## orthorhombic Mg₅TiAl₂ [No. 21]
r2SCAN results
heat of formation: 0.02 eV/atom

## CuNiSn4 [R-3m]
revTPSS results
remark: doubtful: it includes the strain energy of another functional's geometry
heat of formation: -0.14 eV/atom